First-principles data

triclinic Na$_2$Ni$_5$O$_{10}$ (P$\bar{1}$) by r2SCAN+U shifted to the HSE06 gap -> direct absorption at 589 nm 22 per μm
kieserite-type MgSeO4·H2O (C2/c), at 300 K by r²SCAN -> lattice thermal conductivity (a) 5.4 W/(m K), lattice thermal conductivity (b) 4.8 W/(m K), lattice thermal conductivity (c) 4.6 W/(m K)
monoclinic Ti$_2$Pd$_3$Al (P2/m) by r²SCAN -> magnetisation 0.21 T, spin polarisation at Fermi level 14 %
tetragonal TiCoIn$_5$ (P4/mmm) by r²SCAN (remark: The state that began with all its spins parallel has lost its moments, and lies 43 meV per spin above this order in r2SCAN, which is far less than parallel spins do in the model. So its spins don't follow the model, and none of these values can be relied on) -> Neel temperature 456 K, mean field temperature 553 K, magnon bandwidth 445 meV, fastest magnon speed 260 km/s
MnPdCu6 (P-6m2) by r2SCAN+SOC -> orbital moments (spins along c, Mn) 0.009 μB, orbital moments (spins along a, Mn) 0.010 μB
Cs2OsBr2F4 (Fmmm) by r2SCAN+rVV10 -> quadrupole coupling size (Os) 591 MHz, highest NQR line (Os) 300 MHz
monoclinic Ba$_4$Ga$_2$O$_7$ (P2$_1$/c), F at the O position, reduced coordinates (0.01, 0.66, 0.18), position 4e by r2SCAN with HSE06 band edges -> unpaired electrons (charge +1) 0.00, unpaired electrons (charge 0) 1, unpaired electrons (charge -1) 0.00
orthorhombic CaIrGa (Imma) by r²SCAN -> quadrupole coupling size (Ir) 521 MHz, highest NQR line (Ir) 273 MHz
B6As (R-3m), Sn on As's site by HSE06 -> transition level above valence band (0/-1) 1.08 eV, transition level below conduction band (0/-1) 2.32 eV
wurtzite ZnO (P63mc), interstitial Zn, in the growth that favours it most by r2SCAN with HSE06 band edges (remark: further charges may be stable) -> formation energy with Fermi level at valence band top (charge +1) 0.50 eV
Sb2S3 (P21/c) by r2SCAN+SOC -> undoped Seebeck coefficient (best conducting, 900 K) -51 μV/K, undoped Seebeck coefficient (third, 900 K) 21 μV/K
Cu2HgGeSe2S2 (Fmm2), holes by HSE06+SOC -> Seebeck coefficient at 600 K (doping 1e+18 per cm³) 653 μV/K, Seebeck coefficient at 600 K (doping 1e+19 per cm³) 456 μV/K, Seebeck coefficient at 600 K (doping 1e+20 per cm³) 269 μV/K, Seebeck coefficient at 600 K (doping 1e+21 per cm³) 117 μV/K